DFT results

PET-OMAD-S (machine-learned potential) gives TiNbN<sub>2</sub> (P4/mmm, #123) a mean atomic volume of 10 Å3/atom.

LDA gives InSb (indium(III) antimonide) (R-3m, #166) an average DOS within approximately ±0.2 eV of the Fermi level of 0.566 states/eV per atom and a Fermi-surface average of v<sub>F</sub> of 11.80 10⁵ m/s.